First-principles data

intermetallic NiAl (Pm-3m), C_Ni–C_Ni pair (both C atoms off-center), CsCl type structure, 108-site supercell, 3.43 Å apart, on lattice sites 2.86 Å apart, sharing no host neighbours, each C beside 1 Ni and 4 Al / DFT (r2SCAN) (remark: not checked against measurements; the lone C has another site of nearly the same energy; may include binding to the vacancy beside C) / binding energy (positive for attraction): 0.412 eV
amorphous InGaZnO4, O atom (bonded to 2 In, 1 Ga and 1 Zn; 2.79 Å from the defect) at an O vacancy holding one H (charge -1; as H on metal; the missing O was bonded to 1 In, 2 Ga and 1 Zn; nearest metals Ga at 1.8 Å, Ga at 2.1 Å, In at 2.3 Å, Zn at 2.4 Å and In at 3.7 Å) / LAK on r2SCAN geometries (remark: such values missed their lab check; a learned potential made the glass; metals trap two of the electrons, and in HSE06 such forms are almost never as stable as charge +1) / C_Q(¹⁷O): 2.50 MHz
NaCl-type Al₀.₇₅Sc₀.₂₅N with Zr on 6.25% of cation sites, compensated by 2.08% cation-site vacancies, cell and ions relaxed to zero stress, single Al₃₂Sc₁₂Zr₃N₄₈ SQS cell / DFT (PBEsol) (remark: not checked against measurements) / unit-cell edge length a: 4.216 Å
dissociative attachment process e + GeClI → Cl⁻ + GeI in the gas phase / ωB97M-V//ωB97X-D3(BJ) (remark: not checked against measurements) / 0 K thermochemical limit for the reaction: 0.35 eV
Ge:Te (Fd-3m, [Te] = 2.0×10²⁰ cm⁻³, 0.463% of Ge sites), non-SOC calculation, ordered array of neutral impurities, host at its undoped r2SCAN lattice constants, conduction band edge defined at L / DFT (r2SCAN) (remark: not checked against measurements; its carriers are neither clearly free nor bound) / spin magnetic moment per dopant atom: 0.19 μ_B / μ(Te): 0.01 μ_B / magnetic moment on the nearest neighbors of Te: 0.05 μ_B
monoclinic (P21/c) Hf0.5Zr0.5O2 with Y on 12.5% of the cation sites and compensating vacancies on 3.12% of the O sites, clamped to the polar phase's (001) plane at -2% biaxial strain, in its own lowest orientation, one quasi-random Hf14Zr14Y4O62 cell / DFT (LDA) (remark: not checked against measurements) / short lattice constant of the pseudocubic cell: 4.935 Å / intermediate axis length of the pseudocubic unit cell: 5.091 Å / length of the longest pseudocubic cell edge: 5.352 Å
a-Ga-Zn-O (cation ratio Ga:Zn = 5:1), O vacancy holding one H (charge 0; as H on metal; the missing O was bonded to 3 Ga; nearest metals Ga at 1.7 Å, Ga at 1.8 Å, Ga at 2.4 Å, Ga at 3.4 Å and Ga at 3.7 Å) / hybrid DFT (HSE06) (remark: not checked against measurements; a learned potential made the glass) / relative energy E_rel (zero at the mean of the two neighboring charge states, positive for a never-stable form): 0.89 eV
hydrogen-terminated germanium (111) with one Ge-H bond per top-layer atom, etch step (*Ge)SiHF2 + H2O(g) → *GeH + SiHF2(OH)(g) (H2O breaking the last Si-Ge back bond), 1.25 nm² surface cell / HSE06-D3(BJ)//r2SCAN+rVV10 with a CCSD(T) cluster correction (remark: r2SCAN+rVV10 missed its lab check on barriers) / reaction barrier measured from the adsorbed initial state: 1.24 eV / saddle-point energy relative to the separated-reactant asymptote: 1.06 eV / activation energy of the reverse reaction starting from the adsorbed products: 2.14 eV / overall energy barrier (largest increase from any state to a subsequent one, including desorption): 1.24 eV
amorphous In-Zn oxide (In:Zn = 1:2), In atom (neighbours O at 2.05, 2.13, 2.16, 2.19 and 2.22 Å; nearest metal Zn at 3.05 Å; 3.3 Å from the defect) at interstitial H (charge 0; as H on metal; nearest metals Zn at 1.7 Å, In at 2.2 Å, Zn at 2.3 Å, Zn at 2.7 Å and In at 3.2 Å) / LAK on r2SCAN geometries (remark: a learned potential made the glass; the structure isn't a minimum in HSE06; this form is never the stable one in HSE06) / local s spin magnetization inside the PAW sphere: -0.001 electrons / np↑ − np↓ within the atomic PAW sphere: -0.002 electrons / net spin of d character in the atom's projector augmented-wave sphere: 0.000 electrons
nitrided SiO2 on the polar faces of 4H-SiC, C atom (bonded to 1 H at 1.11 Å and 3 Si at 1.90 to 1.97 Å; bonded to the added H; 3.8 Å into the 4H-SiC from the interface at the Si face (0001) of 4H-SiC) at interstitial H (charge +1; 4.5 Å into the 4H-SiC from the interface at the Si face (0001) of 4H-SiC) in a stack / HSE06 ΔSCF (remark: atoms' shifts narrowly missed their lab check; one small model of the interface) / C 1s CLS vs. the mean BE inside defect-free 4H-SiC: 1.60 eV
amorphous HfO₂ (6.7 F nm⁻²), reaction Hf* + 4 F* + H(Me2amd)(g) → Hf vacancy + HfF3(Me2amd)(g) + HF(g) (Me2amd = N,N'-dimethylacetamidinate) at a top Hf atom (originally bonded to 5 F and 1 O), 1.19 nm² surface cell / rev-vdW-DF2//r2SCAN+rVV10 (remark: r2SCAN+rVV10 missed its lab check on which materials etch; one patch of a glass that a learned potential made; the surface is metastable, as it has a lower form) / energy change of the overall reaction per etched atom: 3.65 eV
hydroxylated α-cristobalite SiO₂(101) (4.9 OH/nm², single silanols), etch step (*O)3Si(NH2) + HF(g) → (*O)3SiF + NH3(g) (HF replacing NH2), 1.63 nm² surface cell / RPBE//r2SCAN+rVV10 (remark: r2SCAN+rVV10 missed its lab check on barriers) / reaction barrier measured from the adsorbed initial state: 1.02 eV / saddle-point energy relative to the separated-reactant asymptote: 0.44 eV / activation energy of the reverse reaction starting from the adsorbed products: 1.13 eV
CH₃CH(C)CH₃/CoAl(110) with mixed Al/Co termination / optB88-vdW//rev-vdW-DF2 (remark: the same calculation in rev-vdW-DF2 missed its lab check) / E_form using CH₄ gas and H₂ gas as references: 2.24 eV
formation of the CF₂CF₂CN⁺/F⁻ ion pair in electron collisions with free C₂F₅CN molecules, parent molecule: pentafluoropropionitrile / ωB97M-V//ωB97X-D3(BJ) (remark: not checked against measurements) / 0 K thermochemical limit for the reaction: 11.33 eV
4-layer stack of InSe in AbbA BccB CbbC BccB stacking, stacking listed bottom to top, anions in uppercase / rev-vdW-DF2 with spin-orbit coupling (remark: not checked against measurements) / CBM weight on layer 1 from the bottom: 23 % / CBM weight on layer 2 from the bottom: 28 % / CBM weight on layer 3 from the bottom: 27 % / CBM weight on layer 4 from the bottom: 23 %
amorphous indium gallium zinc oxide with an atomic ratio of In:Ga:Zn = 1:2:1, O atom (bonded to 3 Ga and 1 Zn; to 2 Ga and 1 Zn without the defect; 2.66 Å from the defect) at interstitial H (charge -1; as a hydroxyl; nearest metals Ga at 2.5 Å, Ga at 2.6 Å, Ga at 2.6 Å, Ga at 2.6 Å and In at 2.6 Å) / LAK on r2SCAN geometries (remark: such values missed their lab check; a learned potential made the glass; metals trap two of the electrons, and in HSE06 such forms are almost never as stable as charge +1) / C_Q(¹⁷O): 3.81 MHz
gas-phase reaction Ba(iPr-amd)2 → Ba(iPr-amd) + iPr-amd, iPr-amd: N,N'-diisopropylacetamidinato / PBE0-D3(BJ) (remark: not checked against measurements) / bond dissociation energy at 298 K (as an enthalpy): 375.1 kJ/mol / ΔrS(298 K, 1 bar): 231 J/(mol K)
gaseous Nb(NMe2)2, name: bis(dimethylamido)niobium / PBE0-D3(BJ)//ωB97X-D3(BJ) (remark: the doublet is spin-contaminated, so the true gap may differ much) / electronic spin-state splitting E_doublet − E_quartet: 0.37 eV
wurtzite AlN doped with 4.17% Cr on the cation sites, fully relaxed, one Al₄₆Cr₂N₄₈ SQS, uniform switching through the layered hexagonal (P6_3/mmc) structure / r2SCAN+rVV10 / V‡ per cation site: 19.72 Å3 / c/a ratio at the transition state: 1.307 / theoretical band gap Eg (at the transition state): 1.18 eV
Cl⁻ formation from gas-phase CoClBr⁻ by neutral loss of CoBr / ωB97M-V//ωB97X-D3(BJ) (remark: not checked against measurements) / E_diss at 0 K: 3.11 eV
the reaction CH3CH(C)NCHCNCCH* → CH3CH(C)NCHCNC* + CH* on Ni(111) / rev-vdW-DF2 (remark: this method missed its lab check; the saddle has no imaginary mode on a rigid slab; the surface itself rearranges) / activation energy from the adsorbed reactant: 0.86 eV
the aqueous cleavage of the Si-O bond of SiF3-OSiH3 (a cluster model of SiO2) by HF2⁻, 3 further explicit waters, etchant at 1 mol/L, associative path / DLPNO-CCSD(T)/CBS//B3LYP-D4 plus ωB97M-V/SMD solvation (remark: this method missed its lab check) / product-complex free energy at 25 °C, referenced to the free reactants: -40.0 kJ/mol
CH₃O adsorbed on Mo(110) with an F precoverage of 10.7 nm⁻², surface cell area 1.12 nm² / RPBE//rev-vdW-DF2 (remark: the same calculation in rev-vdW-DF2 missed its lab check on clean surfaces; the layer has a lower arrangement that the search missed) / ΔEf (vs. CH₄(g), H₂O(g), H₂(g)): 0.44 eV / change in adsorbate binding energy from the clean surface (positive = weakened, negative = strengthened): 0.13 eV
rutile TiO₂ supercell (16 formula units) with 1 Te substituting for Ti, stress-free, space group Cm, the ideal rutile cell's axes a ≤ b, single domain at 0 K and fixed strain / DFT (PBEsol) (remark: the same calculation in r2SCAN+rVV10 missed its lab check; functionals disagree on how polar it is; seems to include a switch that may be irreversible; the cell is polar, so this may be a frozen ferroelectric's response; undoped rutile TiO2 comes out much too soft) / differential permittivity along c averaged over fields from −1 to +1 MV/cm: 414 / field-induced polarisation along c at 1 MV/cm, stiffer sense: 21.89 μC cm⁻² / capacitive energy density on charging to 1 MV/cm along +c or −c, whichever is dielectrically stiffer: 8.79 J/cm³ / ΔPc at 1 MV/cm (E ∥ c, softer sense): 51.17 μC cm⁻² / energy stored per unit volume at 1 MV/cm with the field along c in the more easily polarised sense: 9.09 J/cm³
lithium nickel nitride (Li₅Ni₃N₃) (P-62m) / r2SCAN + Boltzmann transport (remark: this method missed its lab check) / ρa(673 K), phonon-limited: 144 micro-ohm cm / electrical resistivity due to phonon scattering at 673 K, current along c: 2.60 micro-ohm cm / directionally averaged electron-phonon resistivity at 673 K: 7.53 micro-ohm cm
oxygen vacancy (V_O) close to the interface between amorphous SiO₂ and amorphous InGaZnO₄ (model 2), 2.1 Å into the amorphous InGaZnO4 from interface 2, total charge 0, reaction: the O vacancy + H2 → 2 H on its cations / HISS (remark: one path at one site in one model; the H2 is bound to the site; not checked against measurements) / reverse activation energy: 1.59 eV
amorphous indium gallium zinc oxide with an atomic ratio of In:Ga:Zn = 4:1:1, O atom (bonded to 2 In and 2 Zn; 3.50 Å from the defect) at interstitial H (charge -1; as a hydroxyl; nearest metals In at 2.3 Å, Zn at 2.4 Å, In at 2.6 Å, In at 2.7 Å and In at 3.4 Å) / HSE06 on r2SCAN geometries (remark: such values missed their lab check; a learned potential made the glass; it may ionize in a larger cell; metals trap two of the electrons, and in HSE06 such forms are almost never as stable as charge +1; includes a lasting rearrangement of the glass) / C_Q(¹⁷O): 1.45 MHz
rutile-phase TiO₂, coherent (100) epilayer on MoO₂ substrate, SG C2, ideal rutile crystal axes / DFT (LDA) (remark: not checked against measurements; one mode may be slightly unstable) / unit-cell edge length a: 4.497 Å / b: 4.814 Å / lattice constant c: 2.758 Å / V/Z: 29.85 Å3
scandium osmium carbide (Sc₃OsC₄) (C2/m), r²SCAN geometry, b < c < a setting / r2SCAN with spin–orbit coupling + Boltzmann transport with a constant mean free path (remark: the same calculation in r2SCAN missed its lab check; may not be converged; so anisotropic that a polycrystal's value can lie far from the mean) / ordinary RH at 295 K (low-field limit, directional average, negative if electron-like): 9.29 ×10⁻¹⁰ m³/C
surface reaction Al(N(CH₃)₂)2Cl(ads) → Al(N(CH₃)₂)Cl(ads) + N(CH₃)₂(ads) on IrAl(110) with mixed Al/Ir termination / r2SCAN+rVV10//rev-vdW-DF2 (remark: this method puts whole depositions too far uphill) / ΔEr (each adsorbed species calculated separately): -0.02 eV
Si (Fd-3m), constant hydrostatic P = 8 GPa, tension ∥ [111], other σij relaxed, σ and ε referenced to the state under P alone / DFT (r2SCAN) / true axial stress σt under 1% tensile strain: 2.14 GPa / true axial stress σt under 2.5% tensile strain: 5.29 GPa / true axial stress σt under 5% tensile strain: 10.4 GPa / true axial stress σt under 7.5% tensile strain: 15.3 GPa / true axial stress σt under 10% tensile strain: 19.7 GPa / true axial stress σt under 12.5% tensile strain: 23.6 GPa
amorphous In-Ga-Zn oxide (In:Ga:Zn = 1:3:6), O atom (bonded to 2 Ga and 2 Zn at 1.85 to 2.43 Å), defect-free, quenched sample 4 / HSE06 on r2SCAN geometries (remark: such values missed their lab check; a learned potential made the glass) / C_Q(¹⁷O): 3.62 MHz